Relaxed structures from a DFT study of an In vacancy near the interface of Al2O3 on cation-terminated In0.5Ga0.5As(001)

They can include metastable forms and reference structures, such as a clean host or a free molecule. Learned potentials proposed many of the starting structures, and made any amorphous part.

A periodic cell (Al116As96Ga56H4In55O196, charge -3), relaxed in HSE06:
523
Lattice="11.849 11.7451 0 -11.849 11.7451 0 0.4268 0.5867 31.418" pbc="T T T"
In -5.337 5.656 0.042
Ga -2.779 3.141 0.095
O -3.975 10.582 0.144
O 7.879 10.586 0.141
In 0.51 11.837 0.115
Ga -2.77 14.886 0.097
In -5.347 17.402 0.057
In -11.349 11.827 0.162
Ga 2.658 3.293 0.285
In -0.448 6.591 0.292
Ga 2.697 15.059 0.26
In -0.433 18.412 0.31
In -5.72 11.78 0.491
In 6.158 11.809 0.485
Ga -8.911 9.167 0.877
Ga 2.934 9.153 0.864
Ga -2.881 9.261 0.863
Ga 8.983 9.288 0.889
As 4.398 4.736 1.536
As 4.398 16.498 1.524
As -1.569 4.678 1.676
As -4.198 13.547 1.663
As 7.671 13.549 1.676
As -1.586 16.473 1.656
As -4.311 7.46 1.772
As 1.558 7.45 1.823
As 1.706 13.418 1.846
As -4.305 19.212 1.777
As -1.289 10.76 1.894
As 10.557 10.77 1.931
As -10.155 13.416 1.884
As 1.531 19.264 1.88
As 4.447 10.616 2.021
As -7.435 10.646 2.053
In -5.923 14.995 3.105
In 0.059 14.983 3.119
In 5.953 15.019 3.074
In -0.035 3.097 3.244
Ga -2.946 6.047 3.249
Ga 3.091 6.049 3.229
Ga -2.819 12.105 3.237
Ga 3.106 17.851 3.192
In -5.854 8.966 3.288
In 6.033 8.976 3.328
In 0.102 9.091 3.321
Ga 9.116 12.192 3.323
Ga -2.924 17.848 3.288
Ga 3.034 12.086 3.414
Ga -8.924 12.023 3.524
In 0.184 20.985 3.457
As 1.698 4.571 4.643
As -4.206 10.535 4.634
As 7.685 10.534 4.634
As 1.695 16.39 4.637
As -4.305 4.61 4.7
As -7.51 7.604 4.738
As -1.526 7.556 4.683
As 4.353 7.585 4.736
As 4.491 13.548 4.721
As -7.398 13.551 4.725
As -1.52 13.592 4.712
As -4.309 16.373 4.695
As -1.528 19.377 4.688
As 1.701 10.531 4.798
As -1.346 1.617 4.941
As -10.351 10.776 5.074
Ga -2.838 3.142 6.097
In -5.856 6.135 6.14
In 0.115 6.071 6.111
Ga -2.876 9.062 6.131
Ga -8.877 9.168 6.138
In -5.831 11.993 6.124
In 6.092 11.993 6.123
In 0.058 12.055 6.15
In 0.116 17.924 6.11
In 5.997 6.133 6.18
Ga 3.052 9.066 6.246
Ga 9.061 9.171 6.236
Ga -2.91 14.98 6.199
Ga 3.059 14.973 6.154
Ga 2.979 3.125 6.258
As 10.527 10.793 7.368
As -10.342 13.248 7.38
As -1.499 4.638 7.608
As 4.394 4.668 7.633
As -4.25 7.609 7.613
As 1.663 7.571 7.64
As 7.612 7.634 7.605
As -1.521 10.549 7.608
As -7.426 10.559 7.629
As 4.455 10.563 7.631
As -4.251 13.464 7.639
As 1.685 13.496 7.623
As 7.634 13.464 7.639
As 4.404 16.432 7.639
As -1.498 16.455 7.61
As 1.665 19.388 7.636
In 0.165 3.079 8.957
Ga -2.845 6.125 9.041
Ga 9.064 11.912 8.994
Ga -8.87 12.108 8.982
In -0.02 20.945 8.952
Ga 3.047 6.115 9.104
In -5.851 9.088 9.071
In 0.063 9.065 9.069
In 6.023 9.07 9.102
Ga -2.878 12.006 9.096
Ga 3.06 12.019 9.079
In 6.024 14.937 9.056
In -5.851 14.958 9.09
In 0.076 14.968 9.079
Ga -2.866 17.927 9.075
Ga 3.026 17.913 9.068
As -4.228 4.684 10.532
As 1.641 4.651 10.519
As 1.659 10.546 10.533
As 7.634 10.535 10.548
As -10.19 10.556 10.483
As -7.452 13.488 10.541
As 10.354 13.464 10.515
As -4.226 16.44 10.541
As -1.486 19.388 10.531
As -1.509 7.588 10.561
As 4.421 7.583 10.566
As -4.239 10.526 10.566
As -1.498 13.477 10.567
As 4.416 13.498 10.554
As 1.664 16.452 10.552
As 4.423 19.336 10.556
Ga 2.987 20.817 11.925
Ga -2.836 3.207 11.961
Ga 3.033 3.23 11.971
In -5.8 6.146 12.029
In 0.099 6.122 12.031
In 6.049 6.147 12.05
Ga -2.885 9.038 12.017
Ga 3.008 9.044 11.964
Ga 8.963 9.043 12.007
In 0.09 12.003 12.044
In 6.063 12.042 11.98
In 11.94 12.002 11.995
In -5.817 12.056 11.984
Ga -2.86 14.984 12.002
Ga 3.032 14.98 11.982
In 0.084 17.927 12.032
As -7.456 10.517 13.342
As 4.403 10.523 13.346
As 1.653 1.805 13.461
As -1.488 4.647 13.52
As 4.417 4.663 13.474
As 1.661 7.629 13.531
As -1.531 10.496 13.488
As 10.323 10.505 13.473
As -4.225 13.548 13.473
As 1.656 13.559 13.476
As 7.633 13.551 13.465
As -1.48 16.415 13.523
As 4.422 16.413 13.472
As 1.669 19.397 13.53
As -4.2 7.577 13.566
As -4.194 19.327 13.57
Ga -8.777 12.02 14.744
Ga 3.078 12.018 14.753
Ga 3.059 6.121 14.925
In -5.866 9.142 14.857
In 5.989 9.142 14.864
Ga -2.863 12.041 14.883
Ga 8.992 12.037 14.872
Ga 3.054 17.874 14.917
Ga -2.823 6.062 15.049
In -0.033 8.996 15.028
In -5.874 14.946 14.975
In 5.983 14.944 14.966
In -0.039 20.755 15.02
In 0.091 3.221 15.053
In 0.085 14.981 15.062
Ga -2.827 17.815 15.057
As -10.253 10.708 16.214
As 1.595 10.705 16.214
As -4.401 10.759 16.3
As 7.452 10.763 16.3
As -7.332 13.231 16.326
As 4.52 13.236 16.325
As 4.505 7.577 16.37
As 4.504 19.322 16.368
As 1.764 4.699 16.478
As -1.479 13.361 16.475
As 10.371 13.357 16.472
As -4.211 16.288 16.521
As 7.639 16.288 16.517
As 1.766 16.452 16.48
As -1.453 7.447 16.663
As -1.45 19.199 16.663
Ga 2.9 9.058 17.406
Ga 2.899 20.805 17.403
Ga -3.09 9.108 17.486
Ga 8.759 9.11 17.486
Ga -8.768 14.661 17.631
Ga 3.08 14.664 17.629
In -5.437 6.449 17.783
In 6.413 6.45 17.786
In 0.413 0.519 17.991
In 0.413 12.264 17.993
Ga -2.981 14.576 17.997
Ga 8.872 14.575 17.992
O 1.543 7.996 18.167
O 1.544 19.743 18.168
In 0.494 6.191 18.279
In -5.752 12.146 18.262
In 6.098 12.146 18.261
In 0.488 17.941 18.282
O -4.459 8.155 18.391
O 7.39 8.156 18.391
O 1.634 2.129 18.593
O 1.632 13.875 18.591
O -3.995 13.244 18.929
O 7.855 13.244 18.926
H -2.215 3.71 19.026
O -7.503 15.081 18.956
O 4.345 15.081 18.954
H -2.214 15.455 19.028
O -9.003 10.018 19.093
O 2.844 10.016 19.093
O -3.075 10.153 19.116
O 8.774 10.154 19.117
O 3.396 6.021 19.524
O 3.396 17.766 19.523
Al 1.387 8.983 19.595
O -7.475 12.449 19.608
O 4.373 12.448 19.604
Al 1.389 20.732 19.594
O 5.754 10.25 19.68
O -6.094 10.25 19.68
O 0.74 4.632 19.761
Al 4.602 4.839 19.797
Al -4.605 9.293 19.751
Al 7.244 9.294 19.752
O 0.739 16.378 19.76
Al 4.602 16.585 19.796
O -5.76 17.579 19.787
O 6.089 17.579 19.785
O -0.301 9.353 19.859
O -0.187 11.78 19.92
O 11.666 11.779 19.92
O -0.301 21.098 19.859
Al 1.182 2.969 20.074
Al -1.631 10.638 20.12
Al 10.219 10.639 20.119
Al -7.775 10.791 20.143
Al 4.073 10.79 20.142
Al 1.181 14.715 20.073
O -0.033 6.968 20.47
O -0.035 18.712 20.469
Al -7.44 13.998 20.579
Al 4.409 13.997 20.576
Al -3.805 13.228 20.747
Al 8.046 13.228 20.744
O -0.344 2.505 20.837
O -0.345 14.251 20.836
O -5.54 13.963 20.906
O 6.309 13.961 20.9
Al 3.128 6.813 21.004
O 2.304 8.323 20.956
Al 3.127 18.559 21.001
O 2.303 20.07 20.956
O 2.63 2.94 21.095
O -2.244 12.236 21.109
O 9.607 12.236 21.107
O 2.629 14.685 21.093
Al 0.485 5.521 21.242
O -4.62 8.207 21.192
O 7.229 8.208 21.192
Al 0.483 17.267 21.242
Al -0.802 8.346 21.342
Al -0.802 20.092 21.341
Al -5.619 6.711 21.352
Al 6.231 6.712 21.354
O -2.224 9.533 21.402
O -7.063 15.774 21.384
O 4.786 15.772 21.382
O -2.224 21.28 21.402
O -3.242 14.844 21.505
O 8.608 14.843 21.502
Al -0.387 12.581 21.605
Al 11.466 12.579 21.604
O -8.624 10.632 21.799
O 3.224 10.632 21.798
O -4.464 11.943 21.926
O 7.387 11.941 21.921
Al -5.102 15.438 21.915
Al 6.747 15.436 21.911
Al -1.515 3.284 21.955
O 2.149 5.663 21.992
O 4.586 6.929 21.985
Al -1.516 15.031 21.955
O 2.148 17.41 21.991
O 4.585 18.675 21.983
O -0.858 4.915 22.234
O 4.345 12.949 22.173
O -7.505 12.951 22.178
O -0.859 16.661 22.236
Al 3.1 4.089 22.44
O -10.567 12.677 22.386
O 1.28 12.676 22.385
Al 3.099 15.834 22.439
O -4.884 17.188 22.358
O 6.966 17.187 22.354
O -1.915 7.394 22.473
Al -3.318 8.551 22.488
O 0.379 9.044 22.531
Al 2.194 9.258 22.469
O -1.915 19.14 22.473
Al -3.317 20.297 22.488
O 0.379 20.788 22.532
Al 2.194 21.003 22.469
Al -5.824 12.843 22.614
Al 6.025 12.84 22.609
Al -2.824 11.495 22.797
Al 9.028 11.493 22.793
Al -8.942 12.121 22.819
Al 2.907 12.121 22.816
O -0.938 11.433 22.996
O 10.914 11.432 22.993
O -0.806 2.343 23.279
O -0.807 14.087 23.276
O -5.28 14.442 23.359
O 6.569 14.439 23.354
Al -1.536 6.034 23.495
Al -1.539 17.781 23.497
O 1.642 3.749 23.613
O 2.922 8.106 23.628
O 1.639 15.495 23.611
O 2.921 19.852 23.628
O 4.19 4.763 23.7
O -3.26 9.963 23.653
O 8.591 9.964 23.653
O 4.187 16.509 23.697
Al 1.059 2.066 23.79
Al 3.843 6.567 23.807
O -4.209 7.691 23.831
Al -0.005 10.226 23.81
Al 1.06 13.811 23.788
Al 3.838 18.312 23.803
O -4.206 19.438 23.831
Al -0.006 21.969 23.811
O 8.899 12.894 23.949
Al -4.539 5.991 24.043
O -2.954 12.897 23.954
Al -4.545 17.741 24.047
O 1.826 10.33 24.063
O 1.825 22.075 24.064
O -2.866 5.183 24.249
O -2.869 16.931 24.25
O -0.066 6.361 24.446
O -5.629 12.208 24.38
O 6.223 12.205 24.374
O -9.02 13.032 24.363
O 2.829 13.035 24.358
O -0.07 18.106 24.45
Al -4.46 13.514 24.588
Al 7.392 13.511 24.58
Al 1.216 5.111 24.73
O 5.316 6.827 24.731
Al 1.212 16.856 24.73
O 5.308 18.569 24.733
Al -1.51 13.448 24.932
Al 10.338 13.446 24.933
Al -3.64 8.95 25.089
Al 2.432 8.977 25.09
Al 8.211 8.95 25.089
Al 2.431 20.721 25.091
O 0.271 1.457 25.241
O 2.658 5.951 25.244
O -0.792 9.569 25.235
O 0.27 13.203 25.239
Al -6.785 16.407 25.249
Al 5.061 16.419 25.249
O -5.026 16.541 25.247
O 6.822 16.542 25.244
O 2.654 17.696 25.242
O -0.792 21.313 25.236
O -5.462 9.559 25.391
O 6.389 9.559 25.393
O -2.34 7.578 25.553
O -2.34 19.321 25.557
Al -3.288 4.154 25.733
Al -0.419 7.776 25.71
Al -3.287 15.903 25.733
Al -0.419 19.521 25.714
O -1.577 3.379 25.816
O -1.578 15.126 25.813
Al -6.422 8.173 25.893
Al 5.43 8.173 25.897
Al -5.727 11.241 25.871
Al 6.123 11.242 25.868
Al -8.125 13.22 25.892
Al 3.726 13.225 25.887
O -3.968 14.271 26.035
O 7.883 14.267 26.025
O -7.202 14.788 25.969
O 4.642 14.797 25.968
O 1.274 8.321 26.207
O 3.756 8.762 26.207
O 1.273 20.066 26.21
O 3.755 20.507 26.208
O 1.065 4.314 26.312
O -2.069 12.263 26.302
O 9.779 12.261 26.301
O 1.062 16.061 26.313
O -7.233 11.826 26.541
O 4.618 11.832 26.535
O -3.225 9.718 26.676
O 8.626 9.717 26.675
Al -1.531 10.521 26.697
Al 10.32 10.521 26.698
Al 0.774 1.055 26.845
Al 0.773 12.805 26.843
O 4.548 5.376 26.897
O 4.541 17.128 26.899
Al 2.644 5.117 27.021
Al 2.639 16.866 27.021
Al -0.388 3.669 27.114
O -0.686 6.579 27.061
Al -2.45 6.673 27.062
O -5.259 7.489 27.082
O 6.596 7.484 27.082
O 0.282 11.187 27.065
O -9.424 13.242 27.128
O 2.426 13.243 27.123
Al -0.392 15.423 27.115
O -0.686 18.326 27.07
Al -2.45 18.42 27.068
O 0.283 22.928 27.067
O -4.863 12.07 27.222
O 6.988 12.067 27.22
O -3.134 5.082 27.259
O -3.128 16.825 27.263
Al -3.362 13.064 27.398
Al 8.487 13.067 27.399
Al 2.633 8.104 27.594
Al 2.631 19.853 27.598
Al -6.982 15.426 27.742
Al 4.863 15.433 27.74
O -0.271 2.064 27.879
O -0.269 13.817 27.878
O 1.942 6.467 27.976
Al -4.196 8.869 28.027
Al 7.654 8.871 28.024
O 1.94 18.215 27.981
Al 5.614 6.354 28.133
Al 5.607 18.109 28.134
O 3.123 3.824 28.204
O -0.996 9.467 28.203
O 3.118 15.57 28.206
O -0.996 21.212 28.204
O 4.191 7.573 28.402
O -5.774 9.722 28.426
O 6.071 9.714 28.421
Al -6.402 12.13 28.371
Al 5.455 12.136 28.369
O 4.188 19.325 28.408
Al 0.286 6.215 28.46
O -2.966 7.499 28.462
O -6.919 13.855 28.471
O 4.931 13.86 28.466
O -3.151 14.459 28.517
O 8.654 14.461 28.513
O -5.595 16.393 28.483
O 6.241 16.405 28.487
Al 0.284 17.969 28.473
O -2.967 19.244 28.469
Al 0.409 10.406 28.609
Al 0.411 22.148 28.613
O -0.065 4.502 28.695
O 2.005 9.536 28.677
Al -3.859 16.01 28.74
Al 7.977 16.019 28.736
O -0.062 16.252 28.701
O 2.005 21.279 28.682
Al -8.75 13.713 28.774
Al 3.104 13.71 28.765
O -2.569 12.118 28.869
O 9.289 12.127 28.872
O -8.106 11.911 29.143
O 3.747 11.912 29.139
Al -1.167 13.102 29.27
Al 10.706 13.085 29.282
Al -6.63 8.586 29.429
Al 5.221 8.576 29.424
Al -1.837 8.498 29.457
O -3.377 9.554 29.484
O 8.47 9.561 29.477
Al -1.841 20.251 29.462
O -0.382 7.208 29.681
O -0.025 11.74 29.736
O -0.381 18.962 29.696
O -0.011 23.477 29.746
O -5.647 7.139 29.752
O 6.2 7.128 29.754
Al -8.792 10.488 29.775
Al 3.063 10.486 29.765
Al -3.744 11.201 29.805
Al 8.113 11.206 29.805
O -5.311 12.042 29.848
O 6.542 12.041 29.845
O 1.723 2.126 29.911
O 1.728 13.863 29.905
Al 0.653 3.533 30.048
Al 0.664 15.278 30.041
O -3.541 4.789 30.444
O -0.954 2.678 30.55
O -3.538 16.521 30.451
O -7.641 9.391 30.585
O 4.207 9.385 30.578
O -0.942 14.421 30.557
H -7.737 14.978 30.704
H 4.136 14.961 30.694
O 1.507 4.649 31.073
O 1.526 16.378 31.076
O -1.408 8.8 31.181
O 2.178 10.778 31.247
O -1.415 20.566 31.183
O -9.674 10.776 31.254
